DFT results

1. wurtzite GaN [P63mc], interstitial As, with the pure elements as reservoirs: r2SCAN with HSE06 band edges (remark: a lower state may be missing; not checked against measurements) energy of defect formation with the Fermi level at the gap centre 7.93 eV, equilibrium charge state for a mid-gap Fermi level 1 e
2. bixbyite In2O3 [No. 206], interstitial copper atom, μi = μi(pure element) for every species: rev-vdW-DF2 with HSE06 band edges (remark: a lower state may be missing; not checked against measurements) energy of defect formation with the Fermi level at the gap centre 1.15 eV, equilibrium charge state for a mid-gap Fermi level 2 e
3. β-Ga2O3, substitutional yttrium impurity at the gallium site, Wyckoff position 4i, 6-fold coordinated by O at 2.00 Å on average, Δμi = 0 for all elements (elemental references): r2SCAN with HSE06 band edges (remark: not checked against measurements) energy of defect formation with the Fermi level at the gap centre -3.50 eV, equilibrium charge state for a mid-gap Fermi level 0.00 e
4. cassiterite (SnO2), substitutional arsenic impurity at the tin site, μi = μi(pure element) for every species: HSE06 (remark: not checked against measurements) energy of defect formation with the Fermi level at the gap centre 1.38 eV, equilibrium charge state for a mid-gap Fermi level 1 e, defect formation energy ΔHD,q (q = +1, EF = EV) -0.05 eV
5. Te-I, interstitial nitrogen atom, μi = μi(pure element) for every species: r2SCAN+rVV10 with HSE06 band edges (remark: an unsure finite-size correction; a lower state may be missing; not checked against measurements) energy of defect formation with the Fermi level at the gap centre 2.93 eV, equilibrium charge state for a mid-gap Fermi level -1 e
6. ZrHfO4 [No. 2], substitutional carbon impurity at the zirconium site, ordered alloy, chemical potentials referenced to the elemental phases: HSE06 (remark: a hybrid suits this metal reservoir poorly; not checked against measurements) energy of defect formation with the Fermi level at the gap centre 8.86 eV, equilibrium charge state for a mid-gap Fermi level 0.00 e, defect formation energy ΔHD,q (q = 0, EF = EV) 8.86 eV, defect formation energy ΔHD,q (q = -1, EF = EV) 13.55 eV, defect formation energy ΔHD,q (q = -2, EF = EV) 18.26 eV
7. InAs, substitutional bromine impurity at the arsenic site, μi = μi(pure element) for every species: rev-vdW-DF2 with HSE06 band edges (remark: not checked against measurements) energy of defect formation with the Fermi level at the gap centre -0.40 eV, equilibrium charge state for a mid-gap Fermi level 2 e
8. 2H-WS2, substitutional fluorine impurity at the sulfur site, μi = μi(pure element) for every species: r2SCAN+rVV10 with HSE06 band edges (remark: not checked against measurements) energy of defect formation with the Fermi level at the gap centre -0.16 eV, equilibrium charge state for a mid-gap Fermi level 0.00 e
9. Al7BN8 [Cm], Ti on Al's site, an ordered alloy, on the 4b site with 4 N neighbours at a mean 1.90 Å, with the pure elements as reservoirs: r2SCAN with HSE06 band edges (remark: not checked against measurements) energy of defect formation with the Fermi level at the gap centre 0.25 eV, equilibrium charge state for a mid-gap Fermi level 1 e
10. zinc-blende GeSi, substitutional rhodium impurity at the silicon site, μi = μi(pure element) for every species: HSE06 (remark: a hybrid suits this metal reservoir poorly; not checked against measurements) energy of defect formation with the Fermi level at the gap centre 0.74 eV, equilibrium charge state for a mid-gap Fermi level 0.00 e, defect formation energy ΔHD,q (q = +1, EF = EV) 0.36 eV, defect formation energy ΔHD,q (q = 0, EF = EV) 0.74 eV, defect formation energy ΔHD,q (q = -1, EF = EV) 1.53 eV
11. hexagonal BN, substitutional chromium impurity at the boron site, μi = μi(pure element) for every species: rev-vdW-DF2 with HSE06 band edges (remark: not converged with the cell's size; not checked against measurements) energy of defect formation with the Fermi level at the gap centre 5.14 eV, equilibrium charge state for a mid-gap Fermi level 0.00 e
12. cristobalite-like GeSe2 [No. 122], substitutional gadolinium impurity at the germanium site, μi = μi(pure element) for every species: r2SCAN+rVV10 with HSE06 band edges (remark: not converged with the cell's size; the guest's 4f shell is frozen; not checked against measurements) energy of defect formation with the Fermi level at the gap centre -2.78 eV, equilibrium charge state for a mid-gap Fermi level -1 e